Compound	Theory	Remark	Surface reaction energy ΔE, each adsorbate in its own cell [eV]
Br loss from SiBr₃* to give SiBr₂* and Br* on the Si-terminated (210) facet of TiSi (axis convention b < c < a)	RPBE//rev-vdW-DF2	not checked against measurements	-0.13